Calculated properties

## CuCrBr4 (P2/m, no. 10)
vdW-DF-cx results
density of states N(E) averaged over approximately EF ± 0.4 eV: 0.665 states/eV per atom
spin polarization near the Fermi level: 62.47 %
largest atomic spin magnetic moment: 3.105 μB

## TaWSe2Te2 (P3m1, no. 156)
SCAN results
remark: doubtful: the average over energy may be far from the value at the Fermi level itself, and can even change the other way
density of states N(E) averaged over approximately EF ± 0.4 eV: 0.397 states/eV per atom

## Fe6Co5Ni (Cmmm), (010) surface, 17.8 Å film
r²SCAN+rVV10 results
remark: doubtful: it includes the strain energy of another functional's geometry
γ_surf: 2.88 J m⁻²

## AlN (Fm-3m), (001) surface, 10.1 Å film
DFT (LDA) results
remark: doubtful: it includes the strain energy of another functional's geometry
γ_surf: 1.71 J m⁻²